[DFT (PBE)] rhombohedral PdAu (R3̄m), (101̄0) biaxial strain, ε = +0.75%: density of states within about 0.2 eV of the Fermi level = 0.653 states/eV per atom, mean Fermi velocity = 5.075 10⁵ m/s, energy relative to the unstrained cell = 1.129 meV/atom, mean in-plane stress, positive in tension = 1.460 GPa
[DFT (PBE)] orthorhombic Pb₂InNbO₆ (Amm2), under biaxial strain of +2% in the (100) plane, other dimensions fixed: mean electron mass = 0.77 electron masses
[optB86b-vdW] tetragonal Th₂BiN₂ (I4/mmm), at 1 gigapascals: density of states within about 0.2 eV of the Fermi level = 0.179 states/eV per atom
[DFT (PBE)] orthorhombic Na₉Sn₄ (Cmcm): longest distance from Sn to its first shell of neighbours = 3.359 Å
[DFT (PBE)] TaVN2 (P3m1) (remark: without LO-TO splitting): top optical phonon = 620 cm⁻¹
[DFT (PBEsol)] hexagonal MoReS₄ (P6̄m2) (remark: doubtful: the average over energy may be far from the value at the Fermi level itself, and can even change the other way): density of states within about 0.2 eV of the Fermi level = 0.601 states/eV per atom
[r2SCAN+rVV10] BiSb3Se6, sheet: calculated smallest direct gap = 1.086 eV
[DFT (PBEsol)] monoclinic ordered Ge₁.₅Sn₁.₅N₄ (Pm): volume = 14.1 Å³ per atom